Compound & Case & Method & Remark & H(298 K) − ΣH(free reactants, 298 K) [kJ mol⁻¹] \\
\hline
association complex formed by MoCl₅ and Zn(C₂H₅)₂ in the gas phase before they exchange ligands to yield Mo(C₂H₅)Cl₄ and Zn(C₂H₅)Cl & spin-1/2 state & PBE0-D3(BJ)//ωB97X-D3(BJ) & not checked against measurements & -23.1 \\
reactant complex (RC) for MoCl₅ + CH₃CH(CH₃)OH → Mo(CH₃CH(CH₃)O)Cl₄ + HCl (protolysis, gas phase) & spin-1/2 state & PW6B95-D3(BJ)//ωB97X-D3(BJ) & not checked against measurements & -75.1 \\
product adduct in the gas-phase ligand-exchange reaction of ZrF₄ with Al(CH₃)₂Cl to give ZrClF₃ and Al(CH₃)₂F & multiplicity: singlet & ωB97M-V//ωB97X-D3(BJ) & not checked against measurements & -140.4 \\
reactant complex of the gas-phase reaction Ru(C2H5)Cp(CO) + HOSiH2OSiH2OH → RuH(OSiH2OSiH2OH)(C2H5)Cp(CO) & singlet; second reactant: a molecular model of a pair of neighbouring silanols; surface modeled: silica & PW6B95-D3(BJ)//ωB97X-D3(BJ) & not checked against measurements & -42.1 \\
gas-phase complex formed between WCl₅ and Si(OH)(CH₃)(OSiH₃)₂ before they react to yield W(OSi(CH₃)(OSiH₃)₂)Cl₄ and HCl & doublet; second reactant: a molecular model of a silanol beside a methyl; surface modeled: a low-k organosilicate & PBE0-D3(BJ)//ωB97X-D3(BJ) & not checked against measurements; strong spin-orbit coupling is left out & -84.5 \\
intermediate in the insertion reaction ZrF₄ + SiH₂ → Zr(SiH₂F)F₃ in the gas phase & spin multiplicity 1, containing both the breaking and the forming bonds & PW6B95-D3(BJ)//ωB97X-D3(BJ) & not checked against measurements & -115.6 \\
the reactant complex of the gas-phase reaction Si(OCH3)3(CH2CH2CH3) + SiH3OH → Si(OCH3)2(OSiH3)(CH2CH2CH3) + CH3OH & singlet; second reactant: a molecular model of a lone silanol, in its smallest model; surface modeled: silica & PBE0-D3(BJ)//ωB97X-D3(BJ) & not checked against measurements & -33.4 \\
reactant complex of the gas-phase reaction Hf(CH3)2Cp2 + Si(OH)(OSiH3)3 → Hf(OSi(OSiH3)3)(CH3)2Cp + CpH & singlet; second reactant: a molecular model of a lone silanol; surface modeled: silica & ωB97M-V//ωB97X-D3(BJ) & not checked against measurements & -31.6 \\
the product complex of the gas-phase reaction Ru(cyclo[CHCHCHCHN])(EtCp) + SiH(NH2)3 → RuH(EtCp) + Si(NH2)3(cyclo[NCHCHCHCH]) & singlet; second reactant: a molecular model of a hydride on nitride; surface modeled: silicon nitride & r²SCAN-D4//ωB97X-D3(BJ) & not checked against measurements & 5.5 \\
the reactant complex of the gas-phase reaction Si(CH3)3(OCH3) + cyclo[OSiH2OSiH2] → Si(CH3)3(OSiH2OSiH2OCH3) & singlet; second reactant: a molecular model of a siloxane ring of two Si; surface modeled: silica & ωB97M-V//ωB97X-D3(BJ) & not checked against measurements & -31.9 \\
the reactant complex of the gas-phase ligand exchange AlCl3 + AlH(CH3)2 → AlHCl2 + Al(CH3)2Cl & singlet & r²SCAN-D4//ωB97X-D3(BJ) & not checked against measurements & -124.9 \\
association complex formed by IrF₆ and Zn(C₂H₅)₂ in the gas phase before they exchange ligands to yield Ir(C₂H₅)F₅ and Zn(C₂H₅)F & quartet state & ωB97M-V//ωB97X-D3(BJ) & not checked against measurements; strong spin-orbit coupling is left out & -241.1 \\
the reactant complex of the gas-phase insertion MoCl5 + SiH2 → Mo(SiH2Cl)Cl4 & doublet & PW6B95-D3(BJ)//ωB97X-D3(BJ) & not checked against measurements & -143.2 \\
product adduct in the gas-phase ligand-exchange reaction of ZnCl₂ with Al(C₂H₅)₃ to give Zn(C₂H₅)Cl and Al(C₂H₅)₂Cl & multiplicity: singlet & ωB97M-V//ωB97X-D3(BJ) & not checked against measurements & -160.3 \\
the reactant complex of the gas-phase reaction C6H5NH2 + SiCl(OSiH3)3 → HCl + Si(OSiH3)3(NHC6H5) & singlet; second reactant: a molecular model of a chloride; surface modeled: silica & r²SCAN-D4//ωB97X-D3(BJ) & not checked against measurements & -25.1 \\
product complex of the gas-phase protolysis Rh(acac)(cod) + N2H4 → Rh(NH2NH)(cod) + Hacac & singlet; Hacac: acetylacetone (enol), acac: acetylacetonate, cod: 1,5-cyclooctadiene & PBE0-D3(BJ)//ωB97X-D3(BJ) & not checked against measurements & 55.8 \\
intermediate of the gas-phase oxidative addition RhCp(CO) + CH4 → RhH(CH3)Cp(CO) & spin multiplicity 1, containing both the breaking and the forming bonds & PW6B95-D3(BJ)//ωB97X-D3(BJ) & not checked against measurements & -43.6 \\
product complex of the gas-phase ligand exchange Ir(MeCp)(cod) + Al(CH3)3 → Ir(CH3)(cod) + Al(MeCp)(CH3)2 & singlet; cod: 1,5-cyclooctadiene & PW6B95-D3(BJ)//ωB97X-D3(BJ) & not checked against measurements & 4.5 \\
reactant complex of the gas-phase reaction Hf(CH3O)3Cp + SiH(NH2)3 → HfH(CH3O)2Cp + Si(NH2)3(OCH3) & singlet; second reactant: a molecular model of a hydride on nitride; surface modeled: silicon nitride & PW6B95-D3(BJ)//ωB97X-D3(BJ) & not checked against measurements & -44.1 \\
CH₂CH₂SH···Si(OH)(OSiH₃)₃ product complex formed from CH₃CH₂SH and Si(O)(OSiH₃)₃ in the gas phase & doublet; second reactant: a molecular model of a non-bridging oxygen, which is an Si-O radical; surface modeled: silica & PBE0-D3(BJ)//ωB97X-D3(BJ) & not checked against measurements & -118.7 \\
reactant complex of the gas-phase abstraction Ir(acac)(CO)2 + CH3 → Ir(CH3C(O)CHC(CH2)O)(CO)2 + CH4 & doublet; acac: acetylacetonate & PBE0-D3(BJ)//ωB97X-D3(BJ) & not checked against measurements & -4.5 \\
association complex formed by SnCl₂ and Zn(C₂H₅)₂ in the gas phase before they exchange ligands to yield Sn(C₂H₅)Cl and Zn(C₂H₅)Cl & multiplicity: singlet & ωB97M-V//ωB97X-D3(BJ) & not checked against measurements & -38.3 \\
reaction intermediate of AlCl₃ + AlH₃ → AlHCl₂ + AlH₂Cl (ligand exchange, gas phase) & spin multiplicity 1, containing both the breaking and the forming bonds & r²SCAN-D4//ωB97X-D3(BJ) & not checked against measurements & -142.8 \\
intermediate in the insertion reaction TiBr₄ + SiH₂ → Ti(SiH₂Br)Br₃ in the gas phase & singlet, containing both reactant and product bonds, off the reaction pathway & PBE0-D3(BJ)//ωB97X-D3(BJ) & not checked against measurements & -132.7 \\